{"compound": "WOsRh2", "space_group": "P4/mmm", "method": "r²SCAN", "formation energy [eV per atom]": -0.15}
{"compound": "Ba2Sr2Tl", "space_group": "I4/mmm", "method": "PBEsol", "formation energy [eV per atom]": -0.20}
{"compound": "Ca2Ge3", "space_group": "P4/mbm", "method": "r²SCAN", "formation energy [eV per atom]": -0.54}
{"compound": "MoNiP", "space_group": "P-62m", "method": "r²SCAN", "formation energy [eV per atom]": -0.58}